{"compound": "ordered In₀.₇₅Ga₁.₂₅NAs", "space_group": "P3m1", "system": "+0.75% uniaxial deformation along [1-100]", "method": "GGA-PBE", "elastic strain energy [meV atom⁻¹]": 0.274, "uniaxial stress (tension positive) [GPa]": 0.627}
{"compound": "Zn₆SeS₂Te₃", "space_group": "P31m", "method": "Stillinger-Weber (force field)", "elastic modulus C44 [GPa]": 28.21, "Poisson's ratio (Voigt–Reuss–Hill average)": 0.326, "longitudinal sound speed in the polycrystalline material [km/s]": 5.151, "aggregate shear-wave velocity VS [km/s]": 2.619, "Debye characteristic temperature from elastic data [K]": 299.9}
{"compound": "ordered Mg₀.₂₅Cd₀.₅Hg₀.₂₅S", "space_group": "Cm", "method": "SevenNet-l3i5+D3(BJ) (machine-learned potential)", "remark": "without LO-TO splitting", "ω_max(Γ) [cm-1]": 329}
{"compound": "ordered W₀.₅Mo₀.₅S₀.₅Te₁.₅", "space_group": "P3m1", "system": "-2% uniaxial deformation along [1-100]", "method": "HSE06@PBE", "calculated VBM–CBM gap [eV]": 0.9}
{"compound": "AlAs", "system": "under biaxial strain of -1% in the (001) plane", "method": "HSE06@PBE", "calculated VBM–CBM gap [eV]": 2.1, "experiment": "unstrained AlAs (F-43m): band gap 2.16 eV (298 K)"}
{"compound": "Fe₄CoPd", "space_group": "Pm", "system": "in the Fe₄CoNi lattice", "method": "GGA-PBEsol", "total magnetic moment per atom [μB/atom]": 1.9}
{"compound": "ordered Hf₀.₂₅Ti₀.₇₅O₂", "space_group": "Cm", "system": "under biaxial strain of +2.4% in the (001) plane", "method": "r2SCAN meta-GGA", "calculated VBM–CBM gap [eV]": 2.4}
{"compound": "ordered PbZr₀.₅Ti₀.₅O₃", "space_group": "Pmm2", "system": "under biaxial strain of +0.5% in the (001) plane", "method": "DFT-LDA", "calculated min. direct gap [eV]": 2.240}